Calculated properties

- Pd5 Se4 in #14, (10-1) slab: r2SCAN surface energy 0.72 J/m²
- Zr5N2 in C2/c, (310) surface: PBEsol surface energy 2.09 J/m²
- Bi1 Ga2 Te3 in #71, (105) slab: RPBE (remark: perhaps lowered by a distortion) surface energy 0.06 J/m²
- Fe1 S5 Sm2 Sr1 in #140, (101) slab: r2SCAN surface energy 0.65 J/m²
- ZrOs2 in P63/mmc, (11-22) surface: r2SCAN surface energy 2.84 J/m²
- cubic spinel CdCr<sub>2</sub>O<sub>4</sub>, (311) slab: r2SCAN surface energy 1.66 J/m²
- As1 B1 Ba1 F10 in #62, (101) slab: r2SCAN surface energy 0.28 J/m²
- In1 K1 Se2 in #122, (101) slab: r²SCAN+rVV10 surface energy 0.43 J/m²